Simulation summary

At the PBEsol on rescaled r²SCAN geometries level, a self-supporting film (orientation (110), thickness 0.72 nm) of Al3Sc (Pm-3m, #221) (5 atomic layers, both faces Al-terminated, 300 K, current along [1-10]) (remark: not checked against measurements) shows a ballistic conductance per unit width for a Fermi level shift of -0.2 eV of 5.01 G₀/nm, a ballistic conductance per unit width for a Fermi level shift of -0.1 eV of 5.91 G₀/nm, a ballistic conductance per unit width for a Fermi level shift of +0.1 eV of 6.27 G₀/nm and a ballistic conductance per unit width for a Fermi level shift of +0.2 eV of 6.13 G₀/nm.
According to harmonic transition-state theory on r²SCAN+rVV10//rev-vdW-DF2, SiCl4_ad → SiCl3_ad + Cl_ad on PtSi (011) (Si-terminated, axes b < a < c) (remark: the same calculation in rev-vdW-DF2 missed its lab check on barriers) has a log10 of the forward rate coefficient in s⁻¹ at 200 °C of 6.5, a log10 of the forward rate coefficient in s⁻¹ at 300 °C of 7.5, a log10 of the forward rate coefficient in s⁻¹ at 400 °C of 8.2, a log10 of the site-normalized backward rate constant in s⁻¹ at unit coverages, 300 °C of -7.5 and a log₁₀ of the surface reaction probability per collision from the gas phase at 300 °C of -4.7.